Calculated properties

Q: What does HSE give for the (101) surface of Fe₄Zn₃ (I4/mmm, No. 139) (8.6 Å thick film) (remark: doubtful: it includes the strain energy of another functional's geometry)?
A: The surface energy is 1.5 J/m2.